Simulation summary

Ti at the Σ19 (331)[11̄0] symmetric tilt CSL boundary in fcc Cu (substitutional at Cu site, 3.59 solute atoms/nm²) was studied in r2SCAN meta-GGA, where its minimum Ti-Ti distance equals 2.53 angstrom, its nearest-neighbor Ti-Cu distance (shortest) equals 2.70 angstrom, its Bader-analysis charge state of the titanium solute (negative = electrons gained) equals 1.12 e and its change in grain boundary normal expansion with respect to the clean boundary equals 0.10 angstrom.